Simulation summary

Within ωB97M-V//r2SCAN+rVV10, the reaction C3H7Cl2Si* + H* → C3H8 + Cl2Si* at a full inhibitor layer of trichloro(propyl)silane (bound by Si(nPr)Cl3 + H* → SiC3H7Cl2* + HCl; 2.5 per nm²) on amorphous HfO2 surface with an OH density of 6.7 nm⁻² (slab cell with a surface area of 1.19 nm²) (remark: r2SCAN+rVV10 missed its lab check on layers' densities and losses; one patch of a glass that a learned potential made) is found to have an E_rxn, adsorbed final state of 0.16 eV, a ΔEr (gaseous product desorbed) of 0.64 eV and an energy required to desorb the gaseous product of 0.48 eV.

Within rev-vdW-DF2, the reaction SiBrI2* → SiI2* + Br* on Si-terminated tetragonal MoSi2(112) (remark: not checked against measurements; a pose with a barely broken bond is lower) is found to have an energy change of the surface reaction, each species adsorbed on its own of -0.48 eV.

the reaction Ru(dmbd)(CO)3* → Ru(CO)3* + dmbd* on Ru(10-15) (dmbd: 2,3-dimethylbutadiene) was studied in RPBE//rev-vdW-DF2 (remark: this method puts whole depositions too far uphill), where its energy change of the surface reaction, each species adsorbed on its own equals -1.89 eV.

Within rev-vdW-DF2, the elementary step Al(N(CH3)2)2* + CoCl2* → Al(N(CH3)2)2Cl* + CoCl* on CoAl(110) with mixed Al/Co termination (remark: this method puts whole depositions too far uphill; the program warned about an electronic state) is found to have an energy change of the surface reaction, each species adsorbed on its own of -0.56 eV.

AlBr* dissociation to Al* and Br* on the Mo(111) surface was studied in r2SCAN+rVV10//rev-vdW-DF2 (remark: this method puts whole depositions too far uphill), where its energy change of the surface reaction, each species adsorbed on its own equals -0.61 eV.

Within rev-vdW-DF2//r2SCAN+rVV10, the reaction [C2H3O2]* + Ru(dmbd)(CO)3 → [C2H3O2]Ru(dmbd)(CO)2* + CO (Ru(dmbd)(CO)3 = tricarbonyl(2,3-dimethylbutadiene)ruthenium) at a full inhibitor layer of acetic acid (bound by AcOH → C2H3O2* + ½ H2; 5.6 per nm²), less one molecule per cell, on bare TiN(100) surface (slab cell with a surface area of 1.78 nm²) (remark: not checked against measurements; a spectator ligand has slipped on or left its metal) is found to have a reaction energy with the products still adsorbed, referenced to the separated reactants of 1.89 eV.

Within RPBE//rev-vdW-DF2, the reaction Rh(CH2CHCH2)2* → Rh(CH2CHCH2)(CH2CHCH)* + H* on Rh(211) (remark: this method puts whole depositions too far uphill) is found to have an energy change of the surface reaction, each species adsorbed on its own of -0.10 eV.

Within optB88-vdW//r2SCAN+rVV10, the reaction Mo(NMe2)4 → Mo(NMe2)3* + NMe2* (Mo(NMe2)4 = tetrakis(dimethylamido)molybdenum) at a full inhibitor layer of butanethiol (bound by BuSH → C4H9* + S* + ½ H2; 2.7 per nm²), less one molecule per cell, on bare tungsten(110) (slab cell with a surface area of 1.48 nm²) (remark: not checked against measurements; the inhibitors move aside, over an unknown barrier) is found to have a reaction energy with the products still adsorbed, referenced to the separated reactants of -2.24 eV.

Within optB88-vdW//r2SCAN+rVV10, the reaction MoF6 → MoF5* + F* at a full inhibitor layer of acetic acid (bound by AcOH + OH* → C2H3O2* + H2O; 3.4 per nm²), less one molecule per cell, on amorphous SiO2 surface with an OH density of 4.1 nm⁻² (slab cell with a surface area of 1.45 nm²) (remark: not checked against measurements; one patch of a glass that a learned potential made; the slab has a lower form) is found to have a reaction energy with the products still adsorbed, referenced to the separated reactants of -0.08 eV.

the reaction Ti(N(CH3)2)2Cl2* + Al* → Ti(N(CH3)2)2Cl* + AlCl* on Al-terminated Al3Ti(110) was studied in rev-vdW-DF2 (remark: this method puts whole depositions too far uphill), where its energy change of the surface reaction, each species adsorbed on its own equals -0.13 eV.

The reaction O-H* + Ru(dmpd)2 → O-Ru(dmpd)* + Hdmpd (Ru(dmpd)2 = bis(2,4-dimethylpentadienyl)ruthenium) on beta-Si3N4 (0001) with 6.0 OH and 6.0 NH groups per nm² (slab cell with a surface area of 1.50 nm²) was studied in HSE06-D3(BJ)//r2SCAN+rVV10 (remark: not checked against measurements; the slab has a lower form), where its reaction energy with the products still adsorbed, referenced to the separated reactants equals -0.28 eV, its reaction energy from the separated reactants to the separated products equals 0.84 eV, its net reaction energy with reactants and products at infinite separation and the surface annealed equals 0.71 eV and its energy required to desorb the gaseous product equals 1.12 eV.